Computed values

Within r2SCAN+U shifted to the HSE06 gap, trigonal FeAmTeO₆ (P-31c) is found to have a refractive index perpendicular to the c axis at 589 nm of 2.07 and a n (E ∥ c, λ = 589 nm) of 2.06.

tetragonal CdO (I4/mcm) was studied in r2SCAN shifted to the HSE06 gap, where its refractive index perpendicular to the c axis at 589 nm equals 2.33 and its n (E ∥ c, λ = 589 nm) equals 2.28. Experimentally, CdO (Fm-3m) has a refractive index of 2.49 (at 670.8 nm, 298 K). Experimentally, CdO (phase not stated) has a refractive index of 2.49 (298 K, lithium line).